r2SCAN+rVV10 shifted to the HSE06 gap predicts that BaCuErSeTe₂ (Cmcm) has a n(0) of 2.77, a clamped-ion dielectric permittivity ε(∞) of 7.69, an index of refraction at 589 nm of 3.13, a Δn (long-wavelength limit) of 0.058, a Δn(589 nm) of 0.156 and a threshold energy for direct absorption of 1 per micrometer of 1.87 eV.

r2SCAN shifted to the HSE06 gap gives Be₂MgO₆Te (C2/c) a n(0) of 1.76, a clamped-ion dielectric permittivity ε(∞) of 3.09, an index of refraction at 589 nm of 1.78, a Δn (long-wavelength limit) of 0.057, a Δn(589 nm) of 0.058 and an Abbe's number of 51.

r2SCAN+rVV10 shifted to the HSE06 gap predicts that C₇H₂₀Cl₃CoN₄O₅ (Pc) has a n(0) of 1.66, a clamped-ion dielectric permittivity ε(∞) of 2.75, an index of refraction at 589 nm of 1.68, a Δn (long-wavelength limit) of 0.019, a Δn(589 nm) of 0.021 and an Abbe's number of 51.

r2SCAN shifted to the HSE06 gap predicts that K₆O₄Zn (P6₃mc) has a n(0) of 1.74, a clamped-ion dielectric permittivity ε(∞) of 3.04, an index of refraction at 589 nm of 1.80, a Δn (long-wavelength limit) of 0.008, a Δn(589 nm) of 0.016 and an Abbe's number of 14.

r2SCAN+rVV10 shifted to the HSE06 gap gives C18H15ClN2 (P-1) a n(0) of 1.90, a clamped-ion dielectric permittivity ε(∞) of 3.62, an index of refraction at 589 nm of 2.03, a Δn (long-wavelength limit) of 0.613, a Δn(589 nm) of 0.812 and a threshold energy for direct absorption of 1 per micrometer of 3.19 eV.

r2SCAN shifted to the HSE06 gap + spin-orbit coupling gives Bi₂CaO₆Te (R3) a n(0) of 2.31, a clamped-ion dielectric permittivity ε(∞) of 5.34, an index of refraction at 589 nm of 2.44, a Δn (long-wavelength limit) of 0.146, a Δn(589 nm) of 0.186 and an Abbe's number of 12.

r2SCAN+U shifted to the HSE06 gap gives CoNiO₆Y₂ (R3̄) a n(0) of 2.71, a clamped-ion dielectric permittivity ε(∞) of 7.37, an index of refraction at 589 nm of 3.85, a Δn (long-wavelength limit) of 0.052, a Δn(589 nm) of 0.058 and a threshold energy for direct absorption of 1 per micrometer of 2.08 eV.

r2SCAN shifted to the HSE06 gap gives Cs₂O₉P₂U (Pmmn) a n(0) of 1.64, a clamped-ion dielectric permittivity ε(∞) of 2.71, an index of refraction at 589 nm of 1.66, a Δn (long-wavelength limit) of 0.064, a Δn(589 nm) of 0.059 and an Abbe's number of 48.

r2SCAN+rVV10 shifted to the HSE06 gap gives CuC₄N₁₀H₁₀Br₂ (P1̄) a n(0) of 1.77, a clamped-ion dielectric permittivity ε(∞) of 3.13, an index of refraction at 589 nm of 1.81, a Δn (long-wavelength limit) of 0.204, a Δn(589 nm) of 0.223 and an Abbe's number of 26.

r2SCAN+U shifted to the HSE06 gap gives Cl₆InMgU (P3̄1c) a n(0) of 1.80, a clamped-ion dielectric permittivity ε(∞) of 3.25, an index of refraction at 589 nm of 1.86, a Δn (long-wavelength limit) of 0.018, a Δn(589 nm) of 0.022 and an Abbe's number of 16.

r2SCAN+rVV10 shifted to the HSE06 gap predicts that BiCa₄I₂Sb (P2/m) has a n(0) of 2.56, a clamped-ion dielectric permittivity ε(∞) of 6.54, an index of refraction at 589 nm of 3.12, a Δn (long-wavelength limit) of 0.057, a Δn(589 nm) of 0.384 and a threshold energy for direct absorption of 1 per micrometer of 2.10 eV.

r2SCAN+U+rVV10 shifted to the HSE06 gap predicts that Cl₈Fe₂Rh (Cm) has a n(0) of 2.15, a clamped-ion dielectric permittivity ε(∞) of 4.64, an index of refraction at 589 nm of 2.45, a Δn (long-wavelength limit) of 0.284, a Δn(589 nm) of 0.510 and a threshold energy for direct absorption of 1 per micrometer of 1.39 eV.